DFT results

* orthorhombic PdPuSe3Tl (space group Cmcm): r²SCAN+rVV10 sizes of spin moments (with spin-orbit coupling, Pd) 0.24 μB, sizes of spin moments (with spin-orbit coupling, Pu) 4.01 μB, sizes of spin moments (with spin-orbit coupling, Se) 0.13 μB
* tetragonal AcSSb (space group P4/nmm): HSE06 computed band gap with spin-orbit coupling 0.00 eV
* TaAl7 (space group Fm-3m): r²SCAN unscreened plasma energy of free electrons 5.27 eV, lowest plasmon 17.03 eV, plasmonic quality −ε1/ε2 at 633 nm 0.95, sunlight absorbed by an opaque piece 23 %, daylight through a 10 nm film 20 %, mean interband ε2 from 800 to 2500 nm 107
* hexagonal MoN2V (space group P6_3/mmc): r²SCAN nearest neighbours (V–N) 2.12 Å, nearest neighbours (Mo–N) 2.14 Å
* tetragonal CuGa3Sm (space group I4mm): r²SCAN mean Bader charge (Sm) 1.51 e, mean Bader charge (Cu) -0.62 e, mean Bader charge (Ga) -0.30 e
* Zn2FeAl3O8 (space group R-3m): r²SCAN+U field gradient Vzz (Zn) -0.76 ×10²¹ V/m², field gradient's asymmetry (Zn) 0.00, quadrupole coupling size (Zn) 2.23 MHz, highest NQR line (Zn) 0.670 MHz, field gradient Vzz (Fe) -4.33 ×10²¹ V/m², field gradient's asymmetry (Fe) 0.00
* hexagonal Al3GeSr2 (space group P-6m2): r²SCAN energy of formation -0.40 eV per atom
* AgSO4 (space group Pnma): r²SCAN nearest neighbours (S–O) 1.45 Å, nearest neighbours (Ag–O) 2.16 Å